DFT results

## orthorhombic lithium titanium nitride LiTi₃N₄ in Cmmm
r2SCAN results
modulus of rigidity: 192.4 GPa
Young's modulus: 457 GPa

## rhombohedral plutonium cobalt nickel boride PuCo₆Ni₆B₆ in R3̄m
r2SCAN results
modulus of rigidity: 119.9 GPa
Young's modulus: 304 GPa